Calculated properties

When In4GaN2Sb3 (R3m) is calculated with PET-OMat-S (machine-learned potential), the VRH shear modulus G is 13.32 GPa, the Hill-averaged Young's modulus is 36.46 GPa, the elastic tensor component C11 is 56.93 GPa, the elastic tensor component C12 is 36.14 GPa, the elastic tensor component C13 is 35.93 GPa and the elastic tensor component C33 is 94.74 GPa.

We ran hybrid DFT (HSE06) on Cu7Ge (Fm-3m) and found that its VRH shear modulus G is 53.95 GPa, its Hill-averaged Young's modulus is 141.9 GPa, its elastic tensor component C11 is 164.9 GPa, its elastic tensor component C12 is 109.5 GPa, its elastic tensor component C44 is 84.09 GPa and its polycrystalline Poisson's ratio ν (Hill average) is 0.315.

When Ba3InN3 (P6_3/m) is calculated with DFT (PBEsol), the VRH shear modulus G is 27.61 GPa, the Hill-averaged Young's modulus is 70.98 GPa, the elastic tensor component C11 is 94.07 GPa, the elastic tensor component C12 is 33.70 GPa and the elastic tensor component C13 is 36.71 GPa.

When V6RhNi (Pm-3) is calculated with PET-OMat-S (machine-learned potential), the VRH shear modulus G is 90.14 GPa, the Hill-averaged Young's modulus is 234.3 GPa, the elastic tensor component C11 is 365.0 GPa, the elastic tensor component C12 is 110.2 GPa, the elastic tensor component C44 is 71.30 GPa and the polycrystalline Poisson's ratio ν (Hill average) is 0.300.

We ran MACE-MPA-0 (machine-learned potential) on K4AuHCl2 (P2/m) and found that its VRH shear modulus G is 7.80 GPa, its Hill-averaged Young's modulus is 20.00 GPa, its polycrystalline Poisson's ratio ν (Hill average) is 0.282, its speed of sound (longitudinal, polycrystalline) is 3.047 km s⁻¹, its transverse wave speed c_T in a polycrystalline solid is 1.678 km s⁻¹ and its Debye temperature derived from elastic moduli is 175.6 K.

We ran DFT-LDA on MgCaTe2 (P4/mmm) and found that its VRH shear modulus G is 29.23 GPa, its Hill-averaged Young's modulus is 72.78 GPa, its elastic tensor component C11 is 85.95 GPa, its elastic tensor component C12 is 38.37 GPa, its elastic tensor component C13 is 18.64 GPa and its elastic tensor component C33 is 104.8 GPa.

We ran rVV10 on GeZr4S3Se7 (P3m1) and found that its VRH shear modulus G is 19.85 GPa, its Hill-averaged Young's modulus is 50.24 GPa, its elastic tensor component C11 is 107.8 GPa, its elastic tensor component C12 is 28.76 GPa, its elastic tensor component C13 is 12.26 GPa and its elastic tensor component C33 is 40.39 GPa.

When Ca2Pt3Rh (R-3m) is calculated with PET-OMAD-S (machine-learned potential), the VRH shear modulus G is 68.76 GPa, the Hill-averaged Young's modulus is 177.4 GPa, the elastic tensor component C11 is 245.7 GPa, the elastic tensor component C12 is 98.79 GPa, the elastic tensor component C13 is 83.21 GPa and the elastic tensor component C33 is 246.8 GPa.

When Mg3NiSc4 (Im-3m) is calculated with PET-OMAD-S (machine-learned potential), the VRH shear modulus G is 32.98 GPa, the Hill-averaged Young's modulus is 83.68 GPa, the ω_max(Γ) of the simulation cell is 307.6 cm-1, the polycrystalline Poisson's ratio ν (Hill average) is 0.269, the speed of sound (longitudinal, polycrystalline) is 5.706 km s⁻¹ and the transverse wave speed c_T in a polycrystalline solid is 3.209 km s⁻¹.

When Cd2HgZnSe4 (I-4) is calculated with MACE-MPA-0 (machine-learned potential), the VRH shear modulus G is 14.94 GPa, the Hill-averaged Young's modulus is 40.13 GPa, the ω_max(Γ) of the simulation cell is 183.6 cm-1, the alloy formation enthalpy from the I-42m parent compounds Hg3ZnSe4 and Cd3ZnSe4 is 0.933 meV atom⁻¹, the polycrystalline Poisson's ratio ν (Hill average) is 0.343 and the speed of sound (longitudinal, polycrystalline) is 3.272 km s⁻¹.

When Na2HfO3 (sodium hafnate) (C2/c) is calculated with DFT (PBEsol), the VRH shear modulus G is 29.89 GPa, the Hill-averaged Young's modulus is 77.67 GPa, the polycrystalline Poisson's ratio ν (Hill average) is 0.299, the speed of sound (longitudinal, polycrystalline) is 4.518 km s⁻¹ and the transverse wave speed c_T in a polycrystalline solid is 2.418 km s⁻¹.

We ran r²SCAN+rVV10 on PtPbS2Se (C2/m) and found that its VRH shear modulus G is 11.07 GPa, its Hill-averaged Young's modulus is 29.20 GPa and its polycrystalline Poisson's ratio ν (Hill average) is 0.319.

We ran DFT (PBEsol) on Mo3SiGe5 (C2) and found that its VRH shear modulus G is 121.0 GPa, its Hill-averaged Young's modulus is 298.2 GPa, its ω_max(Γ) of the simulation cell is 347.3 cm-1, its alloy formation enthalpy from the P6222 parent compounds MoSi2 and MoGe2 is 13.73 meV atom⁻¹, its polycrystalline Poisson's ratio ν (Hill average) is 0.232 and its speed of sound (longitudinal, polycrystalline) is 6.350 km s⁻¹.

When MgTlAsCl6 (P312) is calculated with PET-OMat-S (machine-learned potential), the VRH shear modulus G is 7.31 GPa, the Hill-averaged Young's modulus is 19.29 GPa, the elastic tensor component C11 is 37.09 GPa, the elastic tensor component C12 is 17.55 GPa, the elastic tensor component C13 is 11.55 GPa and the elastic tensor component C33 is 18.27 GPa.

We ran PET-MAD-S 1.6 (machine-learned potential) on BaCa5Sr3Mg3 (Cmm2) and found that its VRH shear modulus G is 9.32 GPa, its Hill-averaged Young's modulus is 23.52 GPa, its ω_max(Γ) of the simulation cell is 179.0 cm-1, its alloy formation enthalpy from the P4/mmm parent compounds Ba2SrMg and Ca2SrMg is 7.450 meV atom⁻¹, its polycrystalline Poisson's ratio ν (Hill average) is 0.262 and its speed of sound (longitudinal, polycrystalline) is 3.624 km s⁻¹.

We ran DFT (PBEsol) on Ba2LaAsO6 (Fm-3m) and found that its VRH shear modulus G is 63.32 GPa, its Hill-averaged Young's modulus is 164.9 GPa, its elastic tensor component C11 is 264.3 GPa, its elastic tensor component C12 is 76.53 GPa and its elastic tensor component C44 is 48.41 GPa.